Calculated properties

Compound & Space group & Case & Theory & Remark & Result \\
\hline
single Ti adatom at a type-A step edge (square microfacet) of Ru(0001) & - & - & transition-state theory on r2SCAN+rVV10 with PBEsol's prefactor & this method missed its lab check on barriers; the slab's magnetism may be an artefact & rate per path of hopping on the terrace (25 °C) 5.7e+06 s⁻¹; rate per path of hopping on the terrace (100 °C) 8.5e+07 s⁻¹; rate per path of hopping on the terrace (250 °C) 1.9e+09 s⁻¹; rate per path of hopping on the terrace (400 °C) 1.1e+10 s⁻¹ \\
interstitial H in amorphous In2O3 & - & charge -1, with H bonded to In at 1.85 Å, and 2.69 Å from the nearest O & r2SCAN meta-GGA & a learned potential made the glass; this method's wavenumbers just missed their lab check & highest harmonic wavenumber of H 1366 cm-1; Bader charge of H -0.47 e \\
NiAl & Pm$\bar{3}$m, No. 221 & Zr$_\text{Al}$ defect & PBEsol + defect scattering theory & not checked against measurements & residual resistivity in the dilute limit 8.12 μΩ cm per at.% \\
wet-etch step in which aqueous HF$_{2}$⁻ breaks the Si-N bond of the SiCN cluster model Si(CH$_{3}$)(NH$_{2}$)$_{2}$-NHSiH$_{3}$ & - & 3 extra explicit H2O, [etchant] = 1 M, associative pathway & ωB97M-V/SMD//B3LYP-D4 & this method missed its lab check; probably overstates the barrier, as another protonated group would leave first; ωB97M-V's Si-N barriers are far below those from measured etch rates & gas-phase electronic part of the Gibbs energy barrier at 25 °C 84.0 kJ/mol; continuum solvation part of the Gibbs energy barrier at 25 °C -5.6 kJ/mol; zero-point part of the Gibbs energy barrier at 25 °C -3.7 kJ/mol; thermal enthalpy part of the Gibbs energy barrier at 25 °C -2.7 kJ/mol; entropic (-TΔS) part of the Gibbs energy barrier at 25 °C 6.6 kJ/mol \\
dissociation of SiClOCH(CH$_{2}$N(CH$_{3}$)$_{2}$)(CH$_{3}$)* into SiOCH(CH$_{2}$N(CH$_{3}$)$_{2}$)(CH$_{3}$)* and Cl* on Ni/Si-terminated NiSi(111) & - & - & rev-vdW-DF2 & this method missed its lab check & activation barrier from the adsorbed reactant 0.46 eV \\
4H-SiC & P6$_{3}$mc, No. 186 & F$_\text{i}$–B$_\text{C}$, 4H polytype, charge +1, spin 1/2, on the quasi-cubic site of C, about Cs symmetry, nucleus: Si with 1 F at 1.68 Å and 3 C at 1.82 to 1.84 Å, 2.96 Å from the atom with the most spin & r2SCAN on HSE06 geometries & - & net spin on the atom (in its Voronoi cell) 0.004 electrons \\
a-InGaZnO$_{4}$ at a low density of 4.75 g/cm³ & - & O atom (bonded to 3 In and 1 Zn at 2.04 to 2.20 Å), non-defective cell, melt-quench realization 5 & HSE06 on r2SCAN geometries & such values missed their lab check; a learned potential made the glass & quadrupole coupling C_Q of ¹⁷O -1.19 MHz \\
single Rh adatom on Rh(111) with a 3:1 Rh:Mg mixed surface layer & - & - & RPBE & not checked against measurements; the added element's arrangement is assumed & hopping diffusion barrier in the easiest direction 0.770 eV \\
the gas-phase dissociative electron attachment e⁻ + InCl2(OH) → InCl(OH) + Cl⁻ & - & - & r2SCAN-D4//ωB97X-D3(BJ) & not checked against measurements & thermochemical threshold energy at 0 K 0.06 eV \\
an isolated pair of neutral F and Ti atoms & - & lowest electronic state found, head-on collision, by centre-of-mass energy & scalar-relativistic Hartree-Fock & not checked against measurements & distance of closest approach (at 1 eV) 1.385 Å; distance of closest approach (at 3 eV) 1.326 Å; distance of closest approach (at 10 eV) 1.194 Å; distance of closest approach (at 30 eV) 1.003 Å; distance of closest approach (at 100 eV) 0.761 Å; distance of closest approach (at 300 eV) 0.572 Å \\
near-interface oxygen vacancy in a-Al$_{2}$O$_{3}$/a-InGaZnO$_{4}$ & - & at a depth of 2.5 Å in amorphous InGaZnO$_{4}$ from interface 2 & HISS & one site in one model; one charge is only metastable; the glass itself may hold the carrier; a nearby site is lower; a lower state of another sort isn't counted; a lower structure may be missing; the same calculation in HSE06 missed its lab check & transition level above valence band of amorphous InGaZnO4 (+2/+1) 4.04 eV \\
gas-phase reaction Zr(MeCp)Me3 → Zr(MeCp)Me2 + Me & - & - & a collision-limit estimate on ωB97M-V//PBE0-D3(BJ) & not checked against measurements & log10 of an upper bound on the high-pressure rate constant in s⁻¹ (200 °C) -15.1; log10 of an upper bound on the high-pressure rate constant in s⁻¹ (300 °C) -9.3; log10 of an upper bound on the high-pressure rate constant in s⁻¹ (400 °C) -5.2 \\